DFT results

Q: What does r2SCAN+rVV10 give for bis(ethylcyclopentadienyl)ruthenium adsorbed on a full inhibitor layer of 3-hexyne (bound by hexyne → C6H9* + ½ H2; 2.7 per nm²), less one molecule per cell, on bare Cu(111) (1.48 nm² cell)?
A: The minimum interatomic distance between H of the adsorbed molecule and Cu of the substrate surface is 2.77 Å, the h(Ru) of the precursor above the uppermost heavy atom of the unperturbed layer is 1.5 Å and the Q_Bader(adsorbate) is -0.02 e.